Relaxed structures from a DFT study of Al on Y's site next to N on O's site in Y2O3 (Ia-3)

They can include metastable forms, forms that only their symmetry keeps from distorting, and reference structures, such as a clean host or a free molecule. Many lattices were held, and may come from another functional. Learned potentials proposed many of the starting structures, and made any amorphous part.

A supercell with the defect (1 Al, 1 N, 47 O and 31 Y atoms, charge -1), relaxed in r2SCAN:
80
Lattice="0 10.6089 0 0 0 -10.6089 -10.6089 0 0" pbc="T T T"
Y -5.311 5.298 -10.603
O -3.797 3.92 -9.562
O -1.509 9.221 -9.556
O -6.776 1.393 -9.527
O -9.102 6.661 -9.537
O -9.555 3.77 -9.262
O -6.328 9.121 -9.265
O -1.025 1.484 -9.24
O -4.257 6.798 -9.226
O -3.934 1.025 -9.14
O -6.66 4.264 -9.1
O -1.373 6.343 -9.121
O -9.209 9.57 -9.083
Y -5.296 2.651 -8.295
Y -10.6 7.974 -8.313
Y -7.602 0.005 -7.967
Y -8.283 5.3 -7.964
Y -2.985 5.304 -7.958
Y -2.29 10.603 -7.973
Y -10.6 2.64 -7.616
Y -5.301 7.961 -7.618
O -9.216 1.025 -6.83
O -1.369 4.261 -6.795
O -6.69 6.377 -6.767
O -3.941 9.573 -6.786
O -4.249 3.816 -6.674
O -1.02 9.121 -6.667
O -6.326 1.492 -6.644
O -9.549 6.853 -6.641
O -9.105 3.95 -6.375
O -6.816 9.233 -6.355
O -1.498 1.366 -6.341
O -3.807 6.686 -6.347
Y -7.998 2.312 -5.303
Y -2.646 2.989 -5.288
Y -5.305 5.299 -5.302
Y 0.001 5.316 -5.289
Y -2.629 8.31 -5.302
Y -5.343 10.586 -5.282
Y -10.565 0.045 -5.25
Y -7.947 7.67 -5.25
O -3.871 1.368 -4.254
O -6.816 3.916 -4.257
O -1.491 6.698 -4.26
O -9.764 1.745 -4.187
O -1.09 3.86 -3.926
O -6.348 6.795 -3.93
O -4.26 9.105 -3.923
O -8.899 9.475 -3.895
O -3.966 4.236 -3.796
O -9.223 6.41 -3.798
O -1.359 9.578 -3.803
O -6.838 0.946 -3.72
Y -5.361 2.633 -2.99
Y -10.587 7.996 -2.931
Al -8.035 0.034 -2.61
Y -3.008 0.001 -2.649
Y -7.621 5.307 -2.643
Y -2.314 5.292 -2.648
Y -10.545 2.581 -2.352
Y -5.338 7.965 -2.313
O -6.824 9.615 -1.63
O -1.389 1.029 -1.505
O -9.233 4.265 -1.515
O -3.959 6.361 -1.5
O -4.276 1.5 -1.39
O -6.343 3.822 -1.38
O -1.094 6.756 -1.394
N -8.904 1.182 -1.345
O -9.752 8.834 -1.148
O -1.487 3.908 -1.041
O -6.805 6.691 -1.047
O -3.871 9.241 -1.05
Y -7.976 2.895 -0.091
Y -10.508 10.6 -0.099
Y -5.356 0.034 -0.03
Y -2.625 2.291 -0.008
Y -10.604 5.287 -0.016
Y -2.651 7.62 -0.006
Y -7.995 8.294 -0.008

A supercell with the defect (1 Al, 1 N, 47 O and 31 Y atoms, charge -1), relaxed in HSE06:
80
Lattice="0 10.6089 0 0 0 -10.6089 -10.6089 0 0" pbc="T T T"
Y -5.31 5.298 -10.602
O -3.8 3.921 -9.561
O -1.512 9.219 -9.552
O -6.771 1.391 -9.527
O -9.105 6.66 -9.535
O -9.553 3.77 -9.261
O -6.332 9.124 -9.263
O -1.032 1.485 -9.239
O -4.256 6.794 -9.226
O -3.933 1.029 -9.142
O -6.659 4.264 -9.099
O -1.374 6.343 -9.123
O -9.21 9.567 -9.085
Y -5.297 2.652 -8.298
Y -10.602 7.974 -8.315
Y -7.602 0.005 -7.966
Y -8.286 5.298 -7.965
Y -2.988 5.303 -7.959
Y -2.288 10.604 -7.973
Y -10.601 2.641 -7.616
Y -5.299 7.961 -7.616
O -9.217 1.027 -6.829
O -1.371 4.261 -6.793
O -6.689 6.375 -6.764
O -3.941 9.571 -6.783
O -4.248 3.817 -6.675
O -1.025 9.125 -6.668
O -6.332 1.488 -6.645
O -9.547 6.852 -6.643
O -9.107 3.951 -6.377
O -6.813 9.232 -6.356
O -1.498 1.37 -6.344
O -3.81 6.686 -6.349
Y -8.003 2.312 -5.302
Y -2.645 2.995 -5.289
Y -5.303 5.298 -5.302
Y 0 5.319 -5.291
Y -7.941 7.661 -5.254
Y -2.628 8.313 -5.302
Y -5.343 10.586 -5.284
Y -10.57 0.053 -5.249
O -3.875 1.368 -4.253
O -6.812 3.916 -4.255
O -1.486 6.701 -4.259
O -9.77 1.75 -4.19
O -1.091 3.869 -3.929
O -6.347 6.792 -3.929
O -4.258 9.107 -3.923
O -8.908 9.477 -3.901
O -3.962 4.237 -3.798
O -9.219 6.411 -3.801
O -1.36 9.575 -3.805
O -6.84 0.954 -3.718
Y -5.357 2.635 -2.991
Y -10.584 7.997 -2.931
Al -8.04 0.036 -2.608
Y -3.011 0 -2.649
Y -7.617 5.306 -2.643
Y -2.306 5.293 -2.647
Y -10.542 2.579 -2.352
Y -5.337 7.963 -2.311
O -6.828 9.609 -1.626
O -1.389 1.03 -1.506
O -9.228 4.262 -1.513
O -3.955 6.361 -1.497
O -4.272 1.495 -1.39
O -6.344 3.823 -1.38
O -1.093 6.751 -1.393
N -8.913 1.185 -1.341
O -9.758 8.831 -1.144
O -3.874 9.239 -1.052
O -1.482 3.908 -1.041
O -6.802 6.69 -1.048
Y -7.974 2.895 -0.092
Y -10.51 10.596 -0.102
Y -5.351 0.032 -0.025
Y -2.623 2.289 -0.009
Y -10.603 5.284 -0.015
Y -2.649 7.614 -0.005
Y -8 8.295 -0.009

A supercell with the defect (1 Al, 1 N, 47 O and 31 Y atoms, charge -1), relaxed in PBEsol:
80
Lattice="0 10.6089 0 0 0 -10.6089 -10.6089 0 0" pbc="T T T"
Y -5.312 5.298 -10.603
O -3.806 3.919 -9.561
O -1.504 9.218 -9.552
O -6.769 1.394 -9.524
O -9.112 6.664 -9.536
O -9.554 3.779 -9.258
O -6.331 9.128 -9.262
O -1.033 1.481 -9.237
O -4.258 6.79 -9.225
O -3.932 1.029 -9.145
O -6.664 4.263 -9.105
O -1.378 6.344 -9.126
O -9.209 9.565 -9.089
Y -5.298 2.652 -8.301
Y -10.603 7.973 -8.318
Y -7.598 0.005 -7.967
Y -8.293 5.299 -7.965
Y -2.995 5.303 -7.959
Y -2.284 10.603 -7.973
Y -10.603 2.641 -7.611
Y -5.301 7.961 -7.612
O -9.216 1.028 -6.824
O -1.375 4.26 -6.79
O -6.693 6.377 -6.763
O -3.938 9.57 -6.78
O -4.25 3.821 -6.676
O -1.026 9.128 -6.67
O -6.331 1.485 -6.647
O -9.548 6.842 -6.647
O -9.115 3.946 -6.377
O -6.807 9.23 -6.358
O -1.489 1.371 -6.342
O -3.816 6.688 -6.349
Y -10.568 0.049 -5.251
Y -7.999 2.309 -5.304
Y -2.647 2.997 -5.29
Y -5.305 5.299 -5.302
Y -0.002 5.317 -5.291
Y -7.943 7.658 -5.257
Y -2.629 8.315 -5.302
Y -5.341 10.587 -5.284
O -3.873 1.369 -4.252
O -6.809 3.916 -4.255
O -1.484 6.699 -4.257
O -9.75 1.731 -4.171
O -1.09 3.862 -3.929
O -6.35 6.79 -3.928
O -4.256 9.111 -3.922
O -8.912 9.462 -3.911
O -3.962 4.236 -3.802
O -9.221 6.41 -3.806
O -1.361 9.573 -3.81
O -6.833 0.954 -3.727
Y -5.357 2.634 -2.994
Y -10.584 7.996 -2.94
Al -8.052 0.036 -2.608
Y -3.012 0.001 -2.649
Y -7.615 5.306 -2.643
Y -2.305 5.293 -2.648
Y -10.543 2.582 -2.343
Y -5.335 7.964 -2.309
O -6.819 9.61 -1.62
O -1.388 1.031 -1.499
O -9.229 4.265 -1.506
O -3.954 6.362 -1.493
O -4.27 1.492 -1.392
O -6.346 3.826 -1.383
O -1.093 6.756 -1.393
N -8.917 1.196 -1.33
O -9.74 8.849 -1.161
O -3.872 9.239 -1.053
O -1.48 3.908 -1.043
O -6.798 6.691 -1.049
Y -7.975 2.905 -0.086
Y -10.509 10.599 -0.098
Y -5.352 0.033 -0.028
Y -2.625 2.286 -0.008
Y -10.606 5.286 -0.014
Y -2.651 7.612 -0.004
Y -7.996 8.297 -0.008

A supercell with the defect (1 Al, 1 N, 47 O and 31 Y atoms, charge -1), relaxed in RPBE:
80
Lattice="0 10.6089 0 0 0 -10.6089 -10.6089 0 0" pbc="T T T"
Y -5.312 5.297 -10.602
O -3.792 3.923 -9.568
O -1.515 9.225 -9.561
O -6.782 1.391 -9.53
O -9.098 6.659 -9.541
O -9.56 3.761 -9.266
O -6.322 9.115 -9.268
O -1.024 1.492 -9.242
O -4.262 6.803 -9.229
O -3.937 1.02 -9.133
O -6.658 4.27 -9.09
O -1.371 6.339 -9.114
O -9.212 9.575 -9.078
Y -5.296 2.651 -8.295
Y -10.602 7.974 -8.313
Y -7.601 0.005 -7.966
Y -8.283 5.3 -7.964
Y -2.987 5.303 -7.959
Y -2.29 10.603 -7.973
Y -10.601 2.64 -7.616
Y -5.301 7.961 -7.619
O -9.219 1.019 -6.836
O -1.368 4.265 -6.802
O -6.69 6.374 -6.774
O -3.943 9.579 -6.792
O -4.254 3.808 -6.671
O -1.017 9.115 -6.665
O -6.321 1.499 -6.64
O -9.556 6.861 -6.637
O -9.1 3.952 -6.371
O -6.822 9.237 -6.351
O -1.502 1.363 -6.334
O -3.803 6.683 -6.343
Y -10.561 0.04 -5.251
Y -7.995 2.312 -5.303
Y -2.646 2.988 -5.289
Y -5.306 5.3 -5.303
Y 0 5.317 -5.29
Y -2.629 8.309 -5.304
Y -5.342 10.586 -5.281
Y -7.95 7.672 -5.25
O -3.86 1.364 -4.259
O -6.822 3.922 -4.262
O -1.498 6.693 -4.265
O -9.755 1.735 -4.175
O -1.085 3.851 -3.928
O -6.345 6.803 -3.933
O -4.262 9.097 -3.926
O -8.897 9.467 -3.913
O -3.968 4.241 -3.789
O -9.226 6.405 -3.791
O -1.356 9.579 -3.799
O -6.83 0.951 -3.716
Y -5.359 2.633 -2.99
Y -10.587 7.996 -2.933
Al -8.05 0.037 -2.609
Y -3.005 0 -2.65
Y -7.621 5.307 -2.643
Y -2.313 5.291 -2.647
Y -10.543 2.579 -2.349
Y -5.336 7.964 -2.313
O -6.817 9.614 -1.63
O -1.384 1.025 -1.51
O -9.236 4.271 -1.521
O -3.96 6.356 -1.507
O -4.276 1.506 -1.388
O -6.341 3.813 -1.377
O -1.09 6.765 -1.392
N -8.907 1.191 -1.333
O -9.744 8.845 -1.157
O -1.493 3.912 -1.034
O -6.811 6.686 -1.041
O -3.861 9.243 -1.046
Y -7.981 2.891 -0.093
Y -10.502 10.607 -0.099
Y -5.355 0.034 -0.032
Y -2.625 2.291 -0.007
Y -10.605 5.286 -0.014
Y -2.651 7.621 -0.005
Y -7.992 8.294 -0.008
